DFT results

compound & symmetry & case & functional & Curie temperature by the fit to orders [K] & experimental value \\
\hline
NiCrF$_6$ & #87 & - & r2SCAN+U fit to orders, Monte Carlo & 109 & - \\
NiMn(CO$_3$)$_2$ & #148 & transition: Curie & r2SCAN+U fit to orders, Monte Carlo & 31 & - \\
zinc ferrite & #160 & transition: Curie & r2SCAN+U fit to orders, Monte Carlo & 317 & ZnFe2O4 (Fd-3m): Curie temperature = 60 °C (rapidly quenched, otherwise nonmagnetic) \\
NiRhF6 & R-3 & - & r2SCAN+U fit to orders, Monte Carlo & 55 & - \\
NiFe$_2$F$_6$ & #12 & transition: Curie & r2SCAN+U fit to orders, Monte Carlo & 33 & - \\
VOF & Pmn21 & - & r2SCAN+U fit to orders, Monte Carlo & 303 & - \\
Mn$_2$Cr$_5$O$_{12}$ & #9 & transition: Curie & r2SCAN+U fit to orders, Monte Carlo & 237 & - \\
RbNiMoF6 & F-43m & transition: Curie & r2SCAN fit to orders, Monte Carlo & 87 & - \\